crystal  space group  theory  pressure coefficient of the mean refractive index [10⁻³ per GPa]  maximum stress-optic coefficient [per TPa]  maximum acousto-optical figure of merit n⁶p²/(ρv³) for longitudinal sound waves [10⁻¹⁵ s³/kg]  max. Brillouin FOM (n⁷p²/ρv) [10⁻⁹ m² s/kg]
Cs4 F2 O1  Cmmm  r2SCAN+rVV10  26.98  46.99  52.26  636